amorphous InGaZnO4 of low density (5.53 g/cm³), Zn atom (with a share of the trapped electrons; neighbours O at 1.91 and 2.03 Å; nearest metal Ga at 2.50 Å; 1.75 Å from the defect) at an O vacancy (charge 0; the missing O was bonded to 1 Ga and 3 Zn; nearest metals Zn at 1.7 Å, Ga at 1.8 Å, Zn at 2.2 Å, Zn at 3.3 Å and Zn at 3.5 Å) by LAK on r²SCAN geometries (remark: such values missed their lab check; a learned potential made the glass) -> ⁶⁷Zn quadrupole coupling constant (C_Q) 39.0 MHz, η (EFG) 0.62